Calculated properties

compound; space group; system; method; result
SiO2; P6222; -0.75% biaxial strain in the (10-10) plane; non-SCC DFTB (tight binding); "energy relative to the unstrained cell 0.992 meV/atom; mean in-plane stress, positive in tension -1.636 GPa"
ScCuOTe; Pmm2; +2% biaxial strain in the (001) plane; PBE; "energy relative to the unstrained cell 8.525 meV/atom; mean in-plane stress, positive in tension 3.568 GPa"
ReSb4 (rhenium antimonide); P-1; +0.5% biaxial strain in the (100) plane; PET-OMat-S (machine-learned potential); "energy relative to the unstrained cell 0.559 meV/atom; mean in-plane stress, positive in tension 0.682 GPa"
TaW3O8 (tantalum tungsten oxide); Pmmm; -2.25% biaxial strain in the (100) plane, other dimensions held; PET-OMAD-S (machine-learned potential); "energy relative to the unstrained cell 25.46 meV/atom; mean in-plane stress, positive in tension -17.08 GPa"
ReRu4Ir3; P3m1; -3% biaxial strain in the (11-20) plane; MACE-MPA-0 (machine-learned potential); "energy relative to the unstrained cell 59.46 meV/atom; mean in-plane stress, positive in tension -23.00 GPa"
ScTaSe2Te2; P3m1; +1% uniaxial strain along [11-20]; PBE+D3(BJ); "energy relative to the unstrained cell 0.377 meV/atom; uniaxial stress, positive in tension 0.558 GPa"
thortveitite-type scandium disilicate; -; -1% biaxial strain in the (001) plane; PBE; "energy relative to the unstrained cell 1.858 meV/atom; mean in-plane stress, positive in tension -2.325 GPa"
MgZnO2; C2/m; +2% uniaxial strain along [010]; rigid-ion Morse (force field); "energy relative to the unstrained cell 2.987 meV/atom; uniaxial stress, positive in tension 5.083 GPa"
α-cesium chloride; -; +0.75% biaxial strain in the (111) plane; r2SCAN; "energy relative to the unstrained cell 0.213 meV/atom; mean in-plane stress, positive in tension 0.247 GPa"
CdHgTe2 (cadmium mercury telluride); P3m1; +0.5% biaxial strain in the (0001) plane; LDA; "energy relative to the unstrained cell 0.420 meV/atom; mean in-plane stress, positive in tension 0.397 GPa"
Ti3MoCN3; Amm2; -1% biaxial strain in the (001) plane; GFN1-xTB (tight binding); "energy relative to the unstrained cell 1.578 meV/atom; mean in-plane stress, positive in tension -3.414 GPa"
SnSiO4; P6_3; -2% biaxial strain in the (0001) plane; PBE; "energy relative to the unstrained cell 2.817 meV/atom; mean in-plane stress, positive in tension -1.047 GPa"
P2TeO8; Pnnm; +4.5% biaxial strain in the (001) plane; PET-OMAD-S (machine-learned potential); "energy relative to the unstrained cell 10.15 meV/atom; mean in-plane stress, positive in tension 2.832 GPa"
indium phosphide (InP); -; +3.6% shear strain between [110] and [001]; GFN1-xTB (tight binding); "energy relative to the unstrained cell 3.605 meV/atom; shear stress 1.210 GPa"
TiNbCo4Al2 intermetallic; P-4m2; +1% biaxial strain in the (001) plane; PET-OMat-S (machine-learned potential); "energy relative to the unstrained cell 2.342 meV/atom; mean in-plane stress, positive in tension 2.845 GPa"
TiWSi4 (titanium tungsten silicide); Amm2; +1.6% biaxial strain in the (001) plane, other dimensions held; SevenNet-0 (machine-learned potential); "energy relative to the unstrained cell 7.878 meV/atom; mean in-plane stress, positive in tension 5.339 GPa"